First-principles data

orthorhombic BaPd₂Al₅ (space group Immm, orthorhombic), wavelength: 633, thickness: 10 / PBEsol / mean absorption of a small sphere in water from 400 to 700 nm 16.5 μm² per μm³ / mean absorption of a small sphere in water from 700 to 1350 nm 5.2 μm² per μm³ / mean ε2 of the transitions between bands from 800 to 2500 nm 36.1
orthorhombic Sr₂Cu₂O₅ (space group Pbam, orthorhombic) / r²SCAN / mean absorption of a small sphere in water from 400 to 700 nm 44.9 μm² per μm³
honeycomb Na₂IrO₃ / r²SCAN / mean absorption of a small sphere in water from 400 to 700 nm 1.7 μm² per μm³
orthorhombic LuNiSn₄ (space group Cmcm, orthorhombic), wavelength: 633, thickness: 10 / PBEsol / mean absorption of a small sphere in water from 400 to 700 nm 12.4 μm² per μm³ / mean absorption of a small sphere in water from 700 to 1350 nm 3.4 μm² per μm³ / mean ε2 of the transitions between bands from 800 to 2500 nm 51.5
Lu2Cd3Sn3 (space group R-3m), wavelength: 633, thickness: 10 / r²SCAN / mean absorption of a small sphere in water from 400 to 700 nm 13.0 μm² per μm³ / mean absorption of a small sphere in water from 700 to 1350 nm 3.1 μm² per μm³ / mean ε2 of the transitions between bands from 800 to 2500 nm 56.8
monoclinic ScRh₄Ir (space group C2/m, monoclinic), wavelength: 633, thickness: 10 / PBEsol / mean absorption of a small sphere in water from 400 to 700 nm 11.4 μm² per μm³ / mean absorption of a small sphere in water from 700 to 1350 nm 2.0 μm² per μm³ / mean ε2 of the transitions between bands from 800 to 2500 nm 88.3
ScTiC2 (space group R-3m), wavelength: 633, thickness: 10 / PBEsol / mean absorption of a small sphere in water from 400 to 700 nm 24.3 μm² per μm³ / mean absorption of a small sphere in water from 700 to 1350 nm 6.9 μm² per μm³ / mean ε2 of the transitions between bands from 800 to 2500 nm 26.9
monoclinic Ni₂SiP₃ (space group P2₁, monoclinic), wavelength: 633, thickness: 10 / PBEsol / mean absorption of a small sphere in water from 400 to 700 nm 7.6 μm² per μm³ / mean absorption of a small sphere in water from 700 to 1350 nm 4.3 μm² per μm³ / mean ε2 of the transitions between bands from 800 to 2500 nm 32.5
orthorhombic Cr₃GeC (space group Cmcm, orthorhombic), wavelength: 633, thickness: 10 / PBEsol / mean absorption of a small sphere in water from 400 to 700 nm 14.8 μm² per μm³ / mean absorption of a small sphere in water from 700 to 1350 nm 4.5 μm² per μm³ / mean ε2 of the transitions between bands from 800 to 2500 nm 38.7
tetragonal Mg₂TiRu₂ (space group I4/mmm, tetragonal), wavelength: 633, thickness: 10 / PBEsol / mean absorption of a small sphere in water from 400 to 700 nm 13.2 μm² per μm³ / mean absorption of a small sphere in water from 700 to 1350 nm 6.2 μm² per μm³ / mean ε2 of the transitions between bands from 800 to 2500 nm 38.0
orthorhombic MgRhSi (space group Pnma, orthorhombic), wavelength: 633, thickness: 10 / PBEsol / mean absorption of a small sphere in water from 400 to 700 nm 18.4 μm² per μm³ / mean absorption of a small sphere in water from 700 to 1350 nm 5.6 μm² per μm³ / mean ε2 of the transitions between bands from 800 to 2500 nm 29.0
cubic NiSiTe (space group F4̄3m, cubic), wavelength: 633, thickness: 10 / PBEsol / mean absorption of a small sphere in water from 400 to 700 nm 12.0 μm² per μm³ / mean absorption of a small sphere in water from 700 to 1350 nm 3.1 μm² per μm³ / mean ε2 of the transitions between bands from 800 to 2500 nm 68.8